[LDA] SnSSe, 2D form (remark: doubtful): ionization potential = 6.44 eV
[PBE] PdPtGeSi (#7), SL with (m, n) = (2, 2): density of states within about 0.4 eV of the Fermi level = 0.297 states/eV per atom
[PBE] Hf5Nb (#8): formation energy = 0.09 eV/atom
[MS2] ZrTiTa2Si3Ge (Pm), 1 + 1 superlattice: calculated band gap = 0.00 eV